Calculations on monoclinic platinum tantalum sulfide Pt2TaS6 in C2/m, monoclinic with r2SCAN+rVV10 yield a density of states N(E) averaged over approximately EF ± 0.2 eV of 0.572 states/eV per atom. Calculations on Hf6ZnBi2 in P-62m with WC yield a ΔEf of -0.2 eV atom⁻¹. With r²SCAN, we obtain for monoclinic indium palladium bismuth antimonide InPd4BiSb2 in Cm, monoclinic (Cm order) a ΔEf of -0.4 eV atom⁻¹. Calculations on triclinic C18H18Cl2N2O2 in P-1, triclinic (-3% biaxial strain in the (010) plane) with rVV10 yield a calculated direct band gap of 2.768 eV. Calculations on cubic cesium terbium fluoride Cs3TbF6 in Fm-3m, cubic with LDA (VWN) yield a total magnetic moment per atom of 0.6 μB/atom. Calculations on orthorhombic dinickel silicide (-0.75% biaxial strain in the (100) plane) with HSE yield a density of states N(E) averaged over approximately EF ± 0.4 eV of 0.256 states/eV per atom, an E_strain of 0.955 meV atom⁻¹ and an avg. in-plane stress (+ = tension) of -2.107 GPa. With MGGAC, we obtain for SnSi5N8 in Pm a calculated band-gap energy of 4.0 eV. With SevenNet-l3i5 (machine-learned potential), we obtain for tetragonal intermetallic TiIr2 in I41/amd, tetragonal (remark: without LO-TO splitting) a top zone-centre optical mode of 253 cm-1. With GGA-PBEsol, we obtain for rhombohedral magnesium scandium nitride Mg2ScN in R-3m, rhombohedral a VRH shear modulus G of 26.38 GPa, a VRH-averaged elastic modulus E of 69.30 GPa, a single-crystal elastic constant C11 of 156.2 GPa, a single-crystal elastic constant C12 of 42.45 GPa, a single-crystal elastic constant C13 of 23.58 GPa and a single-crystal elastic constant C33 of 90.57 GPa. Calculations on Mg6SeS2Te3 in P31m (+1% biaxial strain in the (0001) plane) with r2SCAN+D4 (remark: doubtful) yield a reciprocal of the direction-averaged inverse hole effective mass of 0.527 m₀. Calculations on tetragonal intermetallic SrAlBi2 in P4/mmm, tetragonal with PET-OMAD-S (machine-learned potential) yield an atomic volume of 28 Å³ per atom. Calculations on orthorhombic intermetallic Ba5Bi4 in Cmce, orthorhombic (at 1 GPa) with r²SCAN yield a calculated direct band gap of 0.569 eV.